First-principles data

- diamond cubic Si, H-Ag pair (H$_\text{i}$–Ag$_\text{Si}$), charge +1, spin 1/2, about C1 symmetry, nucleus: Si with 4 Si at 2.36 to 2.37 Å, 3.76 Å from the atom with the most spin: PBEsol on HSE06 geometries integrated spin magnetization in the atom's Voronoi volume 0.028 electrons